With transition-state theory on r2SCAN+rVV10, we obtain for the reaction [C6H13S]* + MoCl5 → Cl* + [C6H13S]MoCl4* at a full inhibitor layer of hexanethiol (bound by HexSH → C6H13S* + ½ H2; 5.9 per nm²), less one molecule per cell, on clean Mo(110) (lateral cell area 1.54 nm², under 10 Pa of gas) (remark: not checked against measurements; from a constrained structure, not a true saddle; the adsorbed precursor is ionized, so this holds only at about one per cell; the reference layer relaxed to a lower form; the separated products may be too high; the top may be a constrained point on the way into the layer; with estimated vibrations) a log10 of the net rate per site in s⁻¹ at 250 °C, for this reaction in the absence of competing ones of 3.0, a log10 of the net rate per site in s⁻¹ at 400 °C, for this reaction in the absence of competing ones of 4.0 and a log10 of the net rate per site in s⁻¹ at 550 °C, for this reaction in the absence of competing ones of 3.5. Calculations on the reaction ZnEt2 → ZnEt* + Et* (ZnEt2 = diethylzinc) at a full inhibitor layer of aniline (bound by aniline → C6H6N* + ½ H2; 4.5 per nm²), less one molecule per cell, on pristine (100) surface of TiN (lateral cell area 1.78 nm², under 10 Pa of gas) with transition-state theory on rev-vdW-DF2//r2SCAN+rVV10 (remark: not checked against measurements; its electronic state is in doubt; the product can fall back, so it assumes a further step that takes 1 s; with estimated vibrations) yield a log10 of the net rate per site in s⁻¹ at 150 °C, for this reaction in the absence of competing ones of -7.9, a log10 of the net rate per site in s⁻¹ at 250 °C, for this reaction in the absence of competing ones of -9.0 and a log10 of the net rate per site in s⁻¹ at 350 °C, for this reaction in the absence of competing ones of -9.7.